Calculated properties

crystal & symmetry & case & theory & remark & result \\
\hline
MgI2 & - & sheet & revTPSS & - & IP 6.60 eV \\
Lu₂RbCsSe₄ & C2/m & - & DFT (PBE) & - & hole effective mass mh* harmonically averaged over directions 0.401 m_0; Voigt–Reuss–Hill shear modulus 22.56 GPa; Hill Young's modulus EH 56.07 GPa \\
MgS & P63mc & Cu substituting for Mg (site 1 of 2), 1 in 16 & DFT (PBEsol) & - & calculated largest gap near EF 2.587 eV; calculated occupied-unoccupied gap 0.000 eV \\
Ca122 (CaFe₂As₂) & Fmmm & - & DFT (PBE) & doubtful & calculated electronic band gap 0.00 eV \\
Zn₆S₄SeTe & P3m1 & - & mBJ & - & calculated largest gap near EF 1.648 eV; calculated occupied-unoccupied gap 1.648 eV \\
Ga₂InP₃ & P3m1 & tin substitutional on gallium (Sn_Ga) (site 1 of 2), 1 in 8 & r2SCAN+D3(BJ) & - & calculated largest gap near EF 0.962 eV; calculated occupied-unoccupied gap 0.000 eV \\
GeSi₅N₈ & Pm & carbon substitutional on nitrogen (C_N) (site 6 of 8), 1 in 24 & DFT (PBEsol) & - & total spin moment per cell 1 Bohr magnetons; highest spin magnetic moment among all atomic sites 0.347 Bohr magnetons \\
Mo₃SeS₅ & - & bromine substitutional on sulfur (Br_S) (site 1 of 3) in a sheet, 20% Br & DFT (PBE) & doubtful & total spin moment per cell 0.437 Bohr magnetons; highest spin magnetic moment among all atomic sites 0.092 Bohr magnetons \\
orthorhombic zirconium ruthenium phosphide(010) surface & - & 3.9 Å film & vdW-DF-C09 & - & workfunction 3.94 eV \\
Ga₂NAs & P3m1 & - & DFT (r2SCAN) & - & N(E) within ~0.4 eV of EF 0.085 states/eV per atom \\
TaIrSi & Pnma & (010) surface, 3.8 Å film & DFT (PBE) & - & workfunction 4.69 eV \\
ZnCdMg₂O₄ & R3m & - & DFT (PBE) & - & ΔEf -1.91 eV per atom \\